Calculated properties

At the r2SCAN on r2SCAN+rVV10 geometries level, a surface Hf atom (bonded to 7 O and F; 5.5 Å below the adsorbate-free surface's top heavy atom) beside intact adsorbed AlMe3 on fluorinated monoclinic HfO<sub>2</sub>(-111) surface (18.3 F/nm²) (θ = 0.76 nm⁻²) (remark: the surface is metastable, as it has a lower form; partly dissociated, with a bond stretched by over 18%; at best metastable, as a reacted form is lower; a bond of the surface opens) shows a Bader charge on Hf in the ground state of 2.67 e and a Bader charge of Hf with the core hole (hole charge included) of 2.82 e.